When Ta3Te2 (I4/mmm) is calculated with Eliashberg theory (on r2SCAN's linear response, with PBEsol's spin-orbit correction), the r2SCAN λ⟨ω²⟩ with spin-orbit correction where applied is 103 meV² and the r2SCAN logarithmically averaged phonon energy ħω_log, with the spin-orbit coupling correction if any is 11.8 meV.
When ZrMoGe (Pnma, #62) is calculated with r2SCAN meta-GGA, the r2SCAN λ⟨ω²⟩ with spin-orbit correction where applied is 158 meV² and the r2SCAN logarithmically averaged phonon energy ħω_log, with the spin-orbit coupling correction if any is 20.1 meV.
When Sc₂InS (R3̄m, #166) is calculated with r2SCAN meta-GGA, the r2SCAN λ⟨ω²⟩ with spin-orbit correction where applied is 147 meV² and the logarithmically averaged phonon energy ħω_log is 14.4 meV.
We ran r2SCAN meta-GGA on Sc6Al2C (Fm-3m) and found that its r2SCAN λ⟨ω²⟩ with spin-orbit correction where applied is 304 meV² and its r2SCAN logarithmically averaged phonon energy ħω_log, with the spin-orbit coupling correction if any is 24.9 meV.
When Y₅As₄S (Immm, #71) is calculated with r2SCAN meta-GGA, the r2SCAN λ⟨ω²⟩ with spin-orbit correction where applied is 81 meV² and the r2SCAN logarithmically averaged phonon energy ħω_log, with the spin-orbit coupling correction if any is 20.0 meV.
We ran r2SCAN meta-GGA on Sr₂RhGa (R3m, #160) and found that its r2SCAN λ⟨ω²⟩ with spin-orbit correction where applied is 43 meV² and its r2SCAN logarithmically averaged phonon energy ħω_log, with the spin-orbit coupling correction if any is 9.1 meV.
We ran r2SCAN meta-GGA on YZnAlGe₂ (P3m1, #156) and found that its r2SCAN λ⟨ω²⟩ with spin-orbit correction where applied is 98 meV², its r2SCAN logarithmically averaged phonon energy ħω_log, with the spin-orbit coupling correction if any is 16.5 meV and its μ₀H_c(0 K) is 0 mT.
We ran Eliashberg theory (on r2SCAN's linear response, with PBEsol's spin-orbit correction) on LaPd4Sb2 (P42/mnm) and found that its r2SCAN λ⟨ω²⟩ with spin-orbit correction where applied is 59 meV² and its r2SCAN logarithmically averaged phonon energy ħω_log, with the spin-orbit coupling correction if any is 9.8 meV.
When ScInSn (Cmcm, #63) is calculated with Eliashberg theory (on r2SCAN's linear response, with PBEsol's spin-orbit correction), the r2SCAN λ⟨ω²⟩ with spin-orbit correction where applied is 95 meV² and the r2SCAN logarithmically averaged phonon energy ħω_log, with the spin-orbit coupling correction if any is 11.5 meV.
We ran r2SCAN meta-GGA on Sc₃TiN₄ (Cmmm, #65) and found that its r2SCAN λ⟨ω²⟩ with spin-orbit correction where applied is 760 meV² and its logarithmically averaged phonon energy ħω_log is 42.4 meV.
When ZrCu4Si2 (P42/mnm) is calculated with r2SCAN meta-GGA, the r2SCAN λ⟨ω²⟩ with spin-orbit correction where applied is 189 meV² and the r2SCAN logarithmically averaged phonon energy ħω_log, with the spin-orbit coupling correction if any is 20.4 meV.
When Rh₄GeSb₃ (Pm, #6) is calculated with Eliashberg theory (on r2SCAN's linear response, with PBEsol's spin-orbit correction), the r2SCAN λ⟨ω²⟩ with spin-orbit correction where applied is 115 meV² and the r2SCAN logarithmically averaged phonon energy ħω_log, with the spin-orbit coupling correction if any is 13.2 meV.
When Zr5As2Te4 (R-3m) is calculated with Eliashberg theory (on r2SCAN's linear response, with PBEsol's spin-orbit correction), the r2SCAN λ⟨ω²⟩ with spin-orbit correction where applied is 120 meV² and the r2SCAN logarithmically averaged phonon energy ħω_log, with the spin-orbit coupling correction if any is 14.3 meV.
When LaCoAl₄ (Pmma, #51) is calculated with r2SCAN meta-GGA, the r2SCAN λ⟨ω²⟩ with spin-orbit correction where applied is 102 meV², the r2SCAN logarithmically averaged phonon energy ħω_log, with the spin-orbit coupling correction if any is 17.3 meV and the μ₀H_c(0 K) is 0 mT.
When Zr₂TaC₂ (C2/c, #15) is calculated with Eliashberg theory (on r2SCAN's linear response, with PBEsol's spin-orbit correction), the r2SCAN λ⟨ω²⟩ with spin-orbit correction where applied is 656 meV² and the logarithmically averaged phonon energy ħω_log is 30.0 meV.
We ran r2SCAN meta-GGA on Zr₃SiO (Cmcm, #63) and found that its r2SCAN λ⟨ω²⟩ with spin-orbit correction where applied is 263 meV² and its r2SCAN logarithmically averaged phonon energy ħω_log, with the spin-orbit coupling correction if any is 23.8 meV.
We ran Eliashberg theory (on r2SCAN's linear response, with PBEsol's spin-orbit correction) on YHg (Pm3̄m, #221) and found that its r2SCAN λ⟨ω²⟩ with spin-orbit correction where applied is 49 meV² and its r2SCAN logarithmically averaged phonon energy ħω_log, with the spin-orbit coupling correction if any is 7.1 meV.
We ran r2SCAN meta-GGA on Mg₂Rh₅SiB₂ (P4/mbm, #127) and found that its r2SCAN λ⟨ω²⟩ with spin-orbit correction where applied is 141 meV², its r2SCAN logarithmically averaged phonon energy ħω_log, with the spin-orbit coupling correction if any is 23.7 meV and its clean-limit depairing current density is 0.00 MA/cm².
When Na₂Sr₃Pd (Cmmm, #65) is calculated with r2SCAN meta-GGA, the r2SCAN λ⟨ω²⟩ with spin-orbit correction where applied is 13 meV² and the r2SCAN logarithmically averaged phonon energy ħω_log, with the spin-orbit coupling correction if any is 7.0 meV.
We ran r2SCAN meta-GGA on HoPd5As (P4/mmm) and found that its r2SCAN λ⟨ω²⟩ with spin-orbit correction where applied is 52 meV² and its logarithmically averaged phonon energy ħω_log is 13.0 meV.
When BaLaPd₂As₂ (P3̄m1, #164) is calculated with r2SCAN meta-GGA, the r2SCAN λ⟨ω²⟩ with spin-orbit correction where applied is 60 meV², the r2SCAN logarithmically averaged phonon energy ħω_log, with the spin-orbit coupling correction if any is 11.8 meV and the clean-limit depairing current density is 0.00 MA/cm².
When ZrCu₂Zn (Fm3̄m, #225) is calculated with r2SCAN meta-GGA, the r2SCAN λ⟨ω²⟩ with spin-orbit correction where applied is 74 meV² and the r2SCAN logarithmically averaged phonon energy ħω_log, with the spin-orbit coupling correction if any is 11.1 meV.
We ran r2SCAN meta-GGA on NiSi2 (Fm-3m) and found that its r2SCAN λ⟨ω²⟩ with spin-orbit correction where applied is 209 meV², its r2SCAN logarithmically averaged phonon energy ħω_log, with the spin-orbit coupling correction if any is 20.2 meV and its clean-limit depairing current density is 0.00 MA/cm².
We ran Eliashberg theory (on r2SCAN's linear response, with PBEsol's spin-orbit correction) on La₂PtSi₂ (C2/m, #12) and found that its r2SCAN λ⟨ω²⟩ with spin-orbit correction where applied is 110 meV² and its r2SCAN logarithmically averaged phonon energy ħω_log, with the spin-orbit coupling correction if any is 12.6 meV.